Formula & Symmetry & Case & Functional & Remark & Formation energy E$_{f}$ [eV] \\
\hline
monoclinic AgTl$_{3}$Te$_{2}$ & P2$_{1}$/c & Te$_\text{Ag}^{0}$, 24-atom cell, μ$_{i}$ = μ$_{i}$(pure element) & PBEsol & - & 0.9 \\
monoclinic KMgAuSe$_{2}$ & P2/c & Mg$_\text{Au}^{0}$, 30-atom cell, μ$_{i}$ = μ$_{i}$(pure element) & HSE06 & doubtful: it includes the strain energy of another functional's geometry & -0.1 \\